At the PBE0-D3(BJ) level, gaseous SnMe(OH)3 shows a Sn-C bond length (central atom to ligand) of 2.110 Å, a Sn-O bond length (central atom to ligand) of 1.962 Å, a central Sn atomic charge from intrinsic atomic orbitals of 1.72 e and a QTAIM atomic charge q(Sn) at the central atom of 2.23 e. According to rev-vdW-DF2, solid Hf2(dmap)2(OiPr)6 (molecular crystal, space group P-1, 2 formula units per primitive cell, hypothetical packing copied from the Zr analogue, an ordered model of a disordered crystal) has an average length of the Hf–O bonds of 2.090 Å, an average length of the Hf–N bonds of 2.510 Å, a mean bridged Hf-Hf distance of 3.256 Å, a closest intermolecular H···H contact of 2.06 Å, a closest intermolecular C···H contact of 2.88 Å and a closest intermolecular C···C contact of 3.65 Å. At the CCSD(T)//PBE0-D3(BJ) level, the gas-phase reaction SbH2(iPr) → SbH + C3H8 (remark: not checked against measurements; the products need a change of spin) shows a one-step enthalpic barrier at 298 K of 170.7 kJ/mol. At the rev-vdW-DF2//r²SCAN+rVV10 level, the reaction Hf(NMe2)4 → Hf(NMe2)3* + NMe2* (Hf(NMe2)4 = tetrakis(dimethylamido)hafnium) at a full inhibitor layer of trimethylamine (bound by NMe3 → C3H8N* + ½ H2; 3.4 per nm²) on bare W(110) (1.48 nm² cell) (remark: not checked against measurements; the inhibitors move aside, over an unknown barrier) shows a reaction energy from the separated reactants to the adsorbed products of 2.17 eV. According to r²SCAN+rVV10, HCl on TiN(111) capped by 1 ML O in the N lattice sites of the next layer (coverage 1.08 per nm², intact) (remark: an idealized termination) has a Bader charge on the adsorbate (net, positive for electron loss) of -0.01 e and a Δφ upon adsorption of 0.49 eV. At the r²SCAN + SOC + Boltzmann transport with a constant mean free path level, CaNiIn4 (Cmcm) (r2SCAN structure, axes a < c < b) (remark: not checked against measurements) shows a three-axis-averaged transverse orbital Δρ/ρ(0) at Bℓ = 100 T nm (ℓ the mean free path) of 3.7 %, a three-axis-averaged transverse orbital Δρ/ρ(0) at Bℓ = 1000 T nm (ℓ the mean free path) of 76 %, a three-axis-averaged longitudinal orbital magnetoresistance at Bλ = 100 T·nm of 1.0 % and a three-axis-averaged longitudinal orbital magnetoresistance at Bλ = 1000 T·nm of 15 %. At the r2SCAN meta-GGA level, scandium on an aluminum site at an antiphase domain boundary lying on (110) in cubic AlRh (Pm-3m) (with a shift of 1/2[1-11], after sliding sideways from the ideal structure) shows a Bader charge on Sc at the site closest to the fault plane of 1.55 e, a nearest-neighbor distance of Sc on the site nearest the fault plane of 2.595 Å, a scandium Bader net charge away from the fault (bulk-like site) of 1.56 e, a shortest bond length of Sc in the bulk-like region away from the fault of 2.636 Å and a relaxation volume at a bulk-like site far from the fault plane of 6.0 Å^3. According to HSE06 (partly with r²SCAN force constants) + T-matrix and Boltzmann transport, an arsenic substitutional on oxygen (As_O) in OZn (neutral, 1 unpaired electron, 1e20 defects/cm³, 300 K, relaxation-time approximation) (remark: the same calculation in r2SCAN missed its lab check; leaves out scattering by the defect's spin or reorientation) has a phonon frequency at 50% thermal conductivity accumulation of 2.6 THz and a phonon mean free path Λ corresponding to a normalized cumulative thermal conductivity of 50% of 51 nm. At the r²SCAN+rVV10 level, Br2 on hydroxylated α-Al2O3(0001) with 15.3 bridging OH per nm² (coverage 0.73 per nm², intact) shows a shortest Br_ads–O_surf bond distance of 2.35 Å, a shortest H-bond distance r(H···Br), surface O-H donor of 2.66 Å and a maximum change in Br–Br bond length upon adsorption of 0.097 Å. At the optB88-vdW//rev-vdW-DF2 level, the CH3CH2CH2CH3 adsorbate on Rh(111) (remark: the same calculation in rev-vdW-DF2 missed its lab check) shows an adsorption energy, with more negative values meaning stronger binding of -0.65 eV and an E_f (vs. CH4(g), H2(g)) of 1.30 eV. At the HSE06 at r²SCAN's lattice level, a boron interstitial (B_i) in zincblende Si0.5Ge0.5 (an ordered alloy, charge +1, C3v symmetry, local vibrational mode: the 2nd highest of 3 found about its light atoms, mostly of atoms other than the defect's B, in a phonon gap) (remark: its lab check passed, but had no case like this; the structure may be metastable in r2SCAN; further local modes may be missing) shows a harmonic wavenumber for a supercell of 64 lattice sites with single-k-point sampling of 282 cm⁻¹. According to r²SCAN with a full core hole, a hydroxyl's O at interstitial H (charge +1) in amorphous form of In2O3 (remark: such values missed their lab check; a learned potential made the glass; some sites aren't minima in HSE06; some sites include a lasting rearrangement of the glass) has a mean change in the oxygen K-edge X-ray absorption onset energy of the same atom on introducing the defect (16 sites) of 2.07 eV, a change in onset energy of an atom's O K-edge absorption on introducing the defect, lowest of 16 sites of 1.42 eV, a highest value over 16 sites of the oxygen K-edge X-ray absorption onset shift, referenced to the same atom without the defect of 2.52 eV, an O K-edge NEXAFS onset shift scatter (1σ, N = 16 sites) of 0.29 eV, a shift of the onset of the O K-edge absorption (relative to the same atom without the defect, mean over the 4 sites where it's bonded to 2 In) of 1.88 eV and a shift of the onset of the O K-edge absorption (relative to the same atom without the defect, mean over the 11 sites where it's bonded to 3 In) of 2.13 eV. According to r2SCAN meta-GGA, a boron interstitial (B_i) in cubic Dy2O3 (remark: this charge state isn't settled) has a Q_Bader(B), q = +3 of 2.39 e, a Q_Bader(B), q = +1 of 1.02 e, a Q_Bader(B), q = 0 of 0.54 e and a Q_Bader(B), q = -1 of 0.05 e. At the HSE06 on r²SCAN geometries level, an O atom (bonded to 2 In and 1 Ga; 2.97 Å from the defect) at interstitial H (charge -1; as a hydroxyl; nearest metals Ga at 2.3 Å, Zn at 2.4 Å, In at 2.6 Å, Zn at 2.9 Å and In at 3.0 Å) in InGaZnO4 (amorphous, low density, 4.75 g/cm³) (remark: such values missed their lab check; a learned potential made the glass; metals trap two of the electrons, and in HSE06 such forms are almost never as stable as charge +1) shows a ¹⁷O quadrupole coupling C_Q (eQV_zz/h) of 6.46 MHz. According to HSE06 on r²SCAN geometries, an O atom (bonded to 3 In and 1 Zn; 3.02 Å from the defect) at an O vacancy (charge +2; the missing O was bonded to 3 In and 1 Zn; nearest metals Zn at 1.9 Å, In at 2.1 Å, In at 2.4 Å, In at 2.9 Å and In at 3.3 Å) in amorphous oxide of In and Zn in the atomic ratio 2:1 (remark: such values missed their lab check; a learned potential made the glass; includes a lasting rearrangement of the glass; the sign means little, as η is near 1) has a ¹⁷O quadrupole coupling C_Q (eQV_zz/h) of 3.25 MHz. At the r²SCAN-D4//PBE0-D3(BJ) level, the gas-phase reaction InH2(OiPr) → InH2 + OiPr (remark: not checked against measurements) shows a BDE at 298 K of 313.9 kJ/mol. At the r2SCAN meta-GGA level, cubic Ge (Fd-3m) (in shear on (110) along [001], other stresses relaxed) shows a strain energy at 1.4% shear strain of 0.9 meV per atom, a strain energy at 3.5% shear strain of 5.8 meV per atom, a strain energy at 7% shear strain of 23.1 meV per atom, a strain energy at 10.5% shear strain of 51.4 meV per atom, a strain energy at 14% shear strain of 89.7 meV per atom and a strain energy at 17.5% shear strain of 138.0 meV per atom. At the DFT-LDA level, polar orthorhombic (Pca21) Hf0.5Zr0.5O2 with Gd on 12.5% of the cation sites and compensating vacancies on 3.12% of the O sites (stress-free, one quasi-random Hf14Zr14Gd4O62 cell, single domain, axis 1 the long one and 3 along the polarization as counted from fluorite) (remark: not checked against measurements) shows a d33 of -2.2 pm/V, a d31 of 3.3 pm/V, a d32 of -3.4 pm/V, a d15 of 4.5 pm/V, a d24 of 13.4 pm/V and an effective piezoelectric coefficient d33,f of a clamped film along c of -2.30 pm/V. According to transition-state theory on ωB97M-V//PBE0-D3(BJ), the gas-phase reaction In(OtBu)3 + NH3 → In(NH2)(OtBu)2 + tBuOH (remark: not checked against measurements; the saddle lies below the separated products; the reactants first form a complex; the barrier from the reactants' complex may be much higher) has a log10 of the rate per molecule in s⁻¹ at a co-reactant partial pressure of 100 Pa and 200 °C of 6.4, a log10 of the rate per molecule in s⁻¹ at a co-reactant partial pressure of 100 Pa and 300 °C of 5.8 and a log10 of the rate per molecule in s⁻¹ at a co-reactant partial pressure of 100 Pa and 400 °C of 5.3. According to DFT-LDA, AlN in the flat-layer P6_3/mmc-type hexagonal structure (planarity imposed), with Li on 16.7% and V on 16.7% of cation sites (stress-free, one quasi-random Al32Li8V8N48 cell) (remark: not checked against measurements; an electronic state is unsure) has a lattice parameter a of 3.295 Å and a c-axis lattice constant of 4.093 Å. At the ωB97X-D3(BJ) level, gaseous GeCl3(SMe) (name: trichloro(methanethiolato)germane) shows a zero-point vibrational energy (ZPVE) of 1.208 eV. At the ωB97X-D3(BJ) level, gaseous MoCp2Cl2⁺ (doublet, cation of: dichlorobis(cyclopentadienyl)molybdenum) shows a Hirshfeld atomic charge of Mo of 0.61 e, a net Hirshfeld charge per cyclopentadienyl (Cp) ligand of 0.38 e, a partial charge per Cl atom (Hirshfeld) of -0.19 e, a Hirshfeld spin density on Mo of 0.77, a Hirshfeld spin population on each cyclopentadienyl ligand of 0.01 and a Hirshfeld spin population on each Cl atom of 0.10. According to ωB97M(2) with measured sublimation enthalpies and rev-vdW-DF2's formation energy of the solid, the reaction IrH(PF3)4(g) + AlH(CH3)2(g) → IrAl(s) + 4 PF3(g) + 2 CH4(g) (remark: the same calculation in ωB97M-V missed its lab check) has a change in enthalpy on reaction, ΔH, at 298 K of -0.33 eV. At the r²SCAN ΔSCF on HSE06 geometries level, an O atom (bonded to 2 Si at 1.63 to 1.67 Å with an angle of 138°; 3.7 Å from the defect's centre; 0.8 Å into the amorphous SiO2 from the interface) at a Si dangling bond (backed by three Si, a centre of the Pb family) (charge -1; 0.4 Å into the Si from the interface) in a stack of Si(111)–SiO2 interface (remark: atoms' shifts narrowly missed their lab check; one small model of the interface) shows a XPS binding-energy shift of O 1s from the same atom's defect-free value of -0.46 eV. At the PBE0-D3(BJ)//ωB97X-D3(BJ) level, gas-phase negative ion formation via e⁻ + SeO2 → SeO⁻ + O (remark: not checked against measurements) shows a thermodynamic threshold (T = 0 K) of 2.50 eV. According to r²SCAN+rVV10, one NO molecule in B- and P-doped silica glass with B:P:Si = 3:2:14 (simulated as Si28B6P4O75) (at one cell's lowest site, centred 2.76 Å from the nearest atom of the undisturbed glass, closest contact N to O 2.68 Å, at rest) (remark: the glass is a bond-switching model; the search can miss sites where the gas takes an electron or reacts) has a highest harmonic eigenfrequency of the guest with the glass immobilised of 1960 cm⁻¹, an ω_harm of the guest (2nd highest mode, fixed host) of 180 cm⁻¹, a 3rd highest harmonic vibrational wavenumber of the guest in the rigid glass of 130 cm⁻¹, an ω_harm of the guest (4th highest mode, fixed host) of 100 cm⁻¹, an ω_harm of the guest (5th highest mode, fixed host) of 70 cm⁻¹ and an ω_harm of the guest (6th highest mode, fixed host) of 70 cm⁻¹. At the PBEsol ΔSCF on r²SCAN+rVV10 geometries level, a C atom (in C3NiO3; bonded to O and Ni, and to Ni of the surface) of reacted Ni(CO)4 (split into C3NiO3 (on Ni and Si) and CO (on Ni)) on clean NiSi(010) (Pnma setting, b the shortest axis) (coverage 0.89 per nm²) (remark: not checked against measurements; the thin slab distorts; the surface is metastable, as it has a lower form; other products may be lower) shows a ΔBE(C 1s) vs. C bonded to O and Ni in Ni(CO)4(g), bare-surface work function added of -3.12 eV. According to r²SCAN+rVV10, the Pt(001)/P4mm-BaTiO3(001)/Pt(001) junction in short circuit (13 cation planes thick, ending in BaO, fcc Pt strained to fit the film, abrupt single-domain model) (remark: not checked against measurements) has a bulk-normalized out-of-plane polarization at the film's midplane of 114 %. According to r2SCAN meta-GGA, cubic Ir (Fm-3m) (in tension along [100], other stresses relaxed) has a transverse strain along [010] at 1% tensile strain of -0.3 %, a transverse strain along [010] at 2.5% tensile strain of -0.7 %, a transverse strain along [010] at 5% tensile strain of -1.2 %, a transverse strain along [010] at 7.5% tensile strain of -1.8 % and a transverse strain along [010] at 10% tensile strain of -2.3 %. At the r²SCAN-D4//ωB97X-D3(BJ) level, the reactant complex of the gas-phase protolysis TiI4 + (CH3)3CNH2 → Ti((CH3)3CNH)I3 + HI (singlet) (remark: not checked against measurements) shows an enthalpy at 298 K with respect to the infinitely separated reactants of -40.6 kJ/mol. At the rev-vdW-DF2 level, solid Ni(C8H16N3S2)2 (C8H16N3S2 has SMILES CCN(CC)C([S-])=NC(=S)N(C)C) (molecular crystal, space group P21/c, 2 formula units per primitive cell) shows an average length of the Ni–S bonds of 2.174 Å, a closest intermolecular C···H contact of 2.71 Å, a closest intermolecular H···H contact of 2.20 Å, a closest intermolecular N···H contact of 2.68 Å and a closest intermolecular Ni···C contact of 3.60 Å. According to r²SCAN+rVV10, the band of the bend of OH bonded to Si (mixed with the rock of CH3 bonded to N; 2 modes per cell) at the reacting site after the step O-H* + O-Hf(C5H5)(NMe2)2* → (O)2Hf(C5H5)(NMe2)* + HNMe2 (earlier: HfCp(NMe2)3 binds at O-H and loses NMe2 as HNMe2) on amorphous SiO2 with 4.1 OH per nm² (1.5 nm² cell) (remark: one small patch, and a learned potential made the glass; the product may have lower forms) has a contribution of the assigned motion to the band of 72 %.